RPBE//rev-vdW-DF2 gives Al(C₂H₅)Br₂(a) → Al(C₂H₅)Br(a) + Br(a) on the Al-terminated (110) face of Al₃Ta (remark: no saddle was found on the path; the top lies below the separated reactants or products) an energy of the proposed path's top above the adsorbed reactant of 0.28 eV and an energy of the proposed path's top relative to the gas-phase reactant of -0.88 eV.